r²SCAN+SOC gives the orthorhombic LaRhSn₂(0 0 1) surface (space group Cmcm) (film 9.2 angstroms in thickness) (remark: doubtful: it includes the strain energy of another functional's geometry) a specific surface energy of 0.98 J m⁻².
HSE06 predicts that the trigonal AuPd₂InSn₂(11-20) surface (space group P-3m1) (film 6.8 angstroms in thickness) (remark: doubtful: it includes the strain energy of another functional's geometry) has a specific surface energy of 0.65 J m⁻².
r2SCAN predicts that the monoclinic Ti₃Al₇(1 1 0) surface (space group C2/m) (film 3.7 angstroms in thickness) has a specific surface energy of 1.87 J m⁻².
HSE06 gives the monoclinic Sr₂ZnAl₃(0 1 0) surface (space group Cm) (film 4.7 angstroms in thickness) (remark: doubtful: it includes the strain energy of another functional's geometry) a specific surface energy of 0.86 J m⁻².
HSE06 gives the (001) surface of Sn2HgBi2 (space group P-1) (17.2 Å film) (remark: doubtful: it includes the strain energy of another functional's geometry) a specific surface energy of 0.39 J m⁻².
r2SCAN predicts that the (101) surface of Hf5Fe4Cu (space group P4/mmm) (9.1 Å film) (remark: doubtful: the cells may be in different spin or electronic states, so their differences needn't come from the stated change) has a specific surface energy of 2.85 J m⁻².
LDA gives the (010) surface of AgHg2InS4 (space group Cm) (10.3 Å film) (remark: doubtful: it includes the strain energy of another functional's geometry) a specific surface energy of 0.41 J m⁻².
r2SCAN predicts that the orthorhombic Pt₅Ag(0 1 0) surface (space group Cmmm) (film 11.8 angstroms in thickness) has a specific surface energy of 2.04 J m⁻².
MACE-MPA-0 (machine-learned potential) predicts that the tetragonal PrCoGe(1 0 0) surface (space group P4/nmm) (film 4.1 angstroms in thickness) has a specific surface energy of 1.11 J m⁻².
r²SCAN+SOC predicts that the tetragonal PtPd₃(1 0 0) surface (space group I4/mmm) (film 7.8 angstroms in thickness) has a specific surface energy of 1.82 J m⁻².
r²SCAN+SOC gives the (100) surface of BaRhIrSn2 (space group I-4m2) (8.9 Å film) a specific surface energy of 0.97 J m⁻².
r²SCAN+SOC predicts that the tetragonal URh₂Ge₂(1 0 0) surface (space group P4/nmm) (film 6.2 angstroms in thickness) (remark: not the ground state; doubtful: it includes the strain energy of another functional's geometry) has a specific surface energy of 1.40 J m⁻².
PET-MAD-S 1.6 (machine-learned potential) predicts that the orthorhombic Ga₃PAs₂(1 1 0) surface (space group C222₁) (film 5.3 angstroms in thickness) (remark: doubtful: the cells may differ in a second way, such as a distortion that only some of them made, so their differences needn't come from the stated change) has a specific surface energy of 0.98 J m⁻².
PET-OMat-S (machine-learned potential) gives the monoclinic Cs₅H₄Br(1 0 0) surface (space group C2/m) (film 13.2 angstroms in thickness) a specific surface energy of 0.14 J m⁻².
PBEsol predicts that the (0 0 1) facet of cubic SnO₂ (stannic oxide) (space group Fd-3m) (film 4.5 angstroms in thickness) has a specific surface energy of 0.92 J m⁻².
WC gives the (001) surface of NiCuAl (space group Cmcm) (9.5 Å film) (remark: doubtful: it includes the strain energy of another functional's geometry) a specific surface energy of 2.03 J m⁻².
r²SCAN+SOC predicts that the (010) surface of Y6PdCu5 (space group Cmmm) (14.6 Å film) (remark: doubtful: it includes the strain energy of another functional's geometry) has a specific surface energy of 1.17 J m⁻².
PBEsol predicts that the MnP-type rhodium monogermanide(0 0 1) surface (film 12.9 angstroms in thickness) has a specific surface energy of 1.82 J m⁻².
PBEsol+U predicts that the monoclinic FeBi₂SnO₆(0 1 0) surface (space group P2₁/c) (film 9.0 angstroms in thickness) (remark: doubtful: it includes the strain energy of another functional's geometry) has a specific surface energy of 0.97 J m⁻².
r2SCAN predicts that the hexagonal Ti₄In₃(0001) surface (space group P6₃/m) (film 11.8 angstroms in thickness) has a specific surface energy of 1.32 J m⁻².
LDA gives the orthorhombic Rb₂Pd₃S₄(0 1 0) surface (space group Fddd) (film 10.7 angstroms in thickness) (remark: doubtful: it includes the strain energy of another functional's geometry) a specific surface energy of 0.96 J m⁻².
r2SCAN predicts that the tetragonal CoPt₂Cu(1 1 0) surface (space group P4/mmm) (film 5.7 angstroms in thickness) has a specific surface energy of 2.11 J m⁻².
PET-OMat-S (machine-learned potential) predicts that the monoclinic Ni₄ZnAl(1 0 0) surface (space group C2/m) (film 3.8 angstroms in thickness) has a specific surface energy of 2.18 J m⁻².
SevenNet-0 (machine-learned potential) gives the monoclinic Rb₂IrO₂F₄(1 1 0) surface (space group C2/m) (film 5.2 angstroms in thickness) a specific surface energy of 0.26 J m⁻².